According to HSE06, an added Ti atom (bonded to 6 O at 1.79 to 2.22 Å; 2.4 Å into the amorphous InGa3Zn2O8 from the interface) at Ti on Ga's site with added H (charge +2; 2.7 Å into the amorphous InGa3Zn2O8 from the interface) in a stack of amorphous HfO2/amorphous InGa3Zn2O8 heterostructure (remark: one small model of the interface; includes a wider rearrangement of the stack) has a Ti IAO charge (ground state) of 1.56 e.